First-principles data

crystal	symmetry	theory	result
alpha-La(IO3)3	-	r²SCAN	electronic permittivity 3.97; lowest optical vibration at Γ 15 cm⁻¹; highest vibration at Γ, with the longitudinal shift 857 cm⁻¹; mean frequency of the polar vibrations 46 cm⁻¹
MgGa2O4	P4122	r²SCAN	electronic permittivity 3.56; lowest optical vibration 137 cm⁻¹; highest vibration at Γ, with the longitudinal shift 748 cm⁻¹
Sr2YNbO6	P21/c	r²SCAN	electronic permittivity 4.23; lowest optical vibration at Γ 92 cm⁻¹; highest vibration at Γ, with the longitudinal shift 780 cm⁻¹
CdTi2O5	Cmcm	r²SCAN	electronic permittivity 3.78; lowest optical vibration at Γ 75 cm⁻¹; highest vibration at Γ, with the longitudinal shift 1038 cm⁻¹
FeV2O6	C2/c	HSE06, on the structure from r2SCAN+U	electronic permittivity 4.30
Y3InO6	Ia-3	r²SCAN	electronic permittivity 3.87; lowest optical vibration at Γ 105 cm⁻¹; highest vibration at Γ, with the longitudinal shift 612 cm⁻¹; lowest polar vibration 302 cm⁻¹; static birefringence 0
Cu2GeTeS2	Imm2	r²SCAN	electronic permittivity 11.92; lowest optical vibration at Γ 67 cm⁻¹; highest vibration at Γ, with the longitudinal shift 382 cm⁻¹; mean frequency of the polar vibrations 195 cm⁻¹
Ti3SnO8	Cmmm	PBE0	electronic permittivity 5.34; lowest optical vibration at Γ -61 cm⁻¹; highest vibration at Γ, with the longitudinal shift 826 cm⁻¹